Calculated properties

Compound; Symmetry; Case; Functional; Largest local d moment surviving at long times in the paramagnet [Bohr magnetons]; Highest instantaneous on-site magnetic moment of the d electrons [Bohr magnetons]; Quasiparticle mass renormalization
CrIr7; Fm-3m; +1.5% biaxial strain in the (111) plane; PBEsol+DMFT; 1.487; 2.522; 1.669